First-principles data

Compound; Case; Functional; Atomic spin population (Voronoi partitioning) [electrons]
elemental silicon; Au–H defect pair (Au_Si–Hᵢ), charge +1, spin 1/2, about C1 symmetry, nucleus: Si with 3 Si at 2.33 to 2.36 Å and 1 Au at 2.49 Å, with the most spin; r2SCAN on HSE06 geometries; 0.234